Ge2Ga2Te5 [Cm]; PET-OMat-S (machine-learned potential); volume: 29.3 A^3/atom
ordered CdSe0.4Te0.6 [I-4m2], 2 GPa; bond-order (force field); volume: 30.0 A^3/atom
Ca3Pb [Pm-3m], uniaxial strain ∥ [001]: +0.8%; PET-OMAD-S (machine-learned potential); volume: 31.3 A^3/atom
PdNiSi2 [P21/m], -0.75% biaxial strain in the (001) plane; WC; volume: 13.3 A^3/atom
InGa4AsSb4 [R3m], -0.5% isotropic strain within the (11-20) plane; GGA-PBE; volume: 29.8 A^3/atom
Ni2InSb [Pmn21], uniaxial strain ∥ [010]: -1.5%; PET-OMAD-S (machine-learned potential); volume: 16.1 A^3/atom
CaCeRu2O6 [R32], 2 GPa; GGA-PBEsol; volume: 11.3 A^3/atom
AlB3N4 [Amm2]; rVV10; volume: 10.3 A^3/atom
GeSb2Se4 [I-4m2], 0.5 GPa; r2SCAN meta-GGA; volume: 25.9 A^3/atom
CrTaNb2N4 [R-3m]; GGA-PBEsol; volume: 10.0 A^3/atom
Pt3Ag3SnSb [Pmm2]; SevenNet-l3i5 (machine-learned potential); volume: 18.5 A^3/atom
PdPtGe2 [P4mm]; GGA-PBEsol; volume: 15.5 A^3/atom
TaWAs2Cl2 [P-6m2], at 4 GPa; r2SCAN+D3(BJ); volume: 17.8 A^3/atom
Mg3Na2P2S [P4/mmm]; GGA-PBEsol; volume: 18.8 A^3/atom
ordered Mg0.125Zn0.875O [Pm]; rigid-ion Morse (force field); volume: 11.7 A^3/atom
Hf2VCN2 [I4mm]; MACE-MPA-0 (machine-learned potential) (remark: not the ground state); volume: 11.1 A^3/atom